First-principles data

## PbCuY3S7 (space group P6_3)
LDA results
remark: doubtful: it includes the strain energy of another functional's geometry
formation energy: -1.54 eV/atom